DFT results

Q: What does DFT-PBEsol give for MoWIr6Ge8 (molybdenum tungsten iridium germanide) (R3, no. 146) (pressurized to 4 GPa)?
A: The volume is 14.7 Å³/atom.

Task: estimate the DFT-HSE06 result for Ta3Mo5 (Imm2) (at 8 GPa).
Answer: calculated band gap 0.00 eV

Q: What does r2SCAN+rVV10 give for Sc3GaAl4N8 (scandium gallium aluminum nitride) (Cm, no. 8)?
A: The mean electron effective mass is 0.35 m_e.

Task: estimate the mTASK result for CdSnCl6 (cadmium tin chloride) (P312, no. 149).
Answer: hole mass (harmonic mean over directions) 1.278 m_e